{"formula": "Zr₃GeO₈", "sg": "P4̄3m", "xc": "PBEsol", "G_H [GPa]": 97.25, "E_VRH [GPa]": 256.2, "ν_VRH": 0.317, "polycrystalline P-wave velocity [km/s]": 7.705, "transverse acoustic velocity v_T in polycrystalline form [km/s]": 3.987}
{"formula": "LaZrC₄", "sg": "P1̄", "case": "fixed CaZrC₄ cell", "xc": "PBEsol", "Fermi-level density of states [states/eV per atom]": 0.285}
{"formula": "WZrSTe₃", "sg": "P3m1", "xc": "PBE", "electronic DOS in a window of about ±0.2 eV centered on the Fermi energy [states/eV per atom]": 0.434}
{"formula": "CeNiSi₂", "sg": "Cmcm", "case": "biaxially strained by -3% in the (001) plane", "xc": "PBE", "electronic DOS in a window of about ±0.2 eV centered on the Fermi energy [states/eV per atom]": 1.036, "strain-induced change in total energy [meV/atom]": 25.11, "direction-averaged in-plane stress σ_ip (positive for tension) [GPa]": -8.368}
{"formula": "Ca₂H₂ClBr", "sg": "P4mm", "case": "biaxially strained by -1% in the (001) plane", "xc": "HSE06", "computed band gap E_g [eV]": 5.2}
{"formula": "VSiCSn", "sg": "Pmm2", "xc": "PBE", "remark": "not the ground state", "magnetic moment [μ_B/atom]": 0.4}
{"formula": "AuGaSeTe", "sg": "R3m", "xc": "TPSS", "computed band gap E_g [eV]": 0.0}
{"formula": "Ca₂AuN", "sg": "Fm3̄m", "xc": "LAK", "remark": "doubtful: the cell is unstable against strain in DFT", "C11 [GPa]": 184.5, "C12 [GPa]": 21.11, "C44 [GPa]": -29.75}
{"formula": "Na₂TaNbO₆", "sg": "R3", "case": "biaxially strained by +2% in the (0001) plane", "xc": "PBE", "V/N [Å3/atom]": 14}
{"formula": "TaNbP2", "sg": "Imm2", "xc": "PET-MAD-S 1.6 (machine-learned potential)", "formation energy from the elements [eV/atom]": -1.1}
{"formula": "Y₃BiO₄Se₂", "sg": "Amm2", "case": "biaxially strained by +0.5% in the (010) plane", "xc": "r2SCAN+rVV10", "V/N [Å3/atom]": 18}
{"formula": "SnGe₂Te₃", "sg": "I4/mmm", "xc": "LDA", "formation energy from the elements [eV/atom]": -0.1}